Calculated properties

According to WC, HfSi2O6 in C222 ((100) plane strained biaxially by -2.4%) (remark: doubtful) has a hole effective mass m_h* harmonically averaged over directions of 2.507 m_e.
According to HSE06, Pb2SnTiO6 in Pmm2 has a computed energy gap of 3.1 eV.